r2SCAN-D4/SMD//B3LYP-D4 run on aqueous-phase reaction between CH3C(O)OOH and SiHF3 forming CH3COOH and SiF3(OH), undissociated solutes at 1 mol L⁻¹ in pure water, no explicit solvent molecules (remark: checked against only a few measurements) finished: ΔG at 25 °C = -436.2 kJ/mol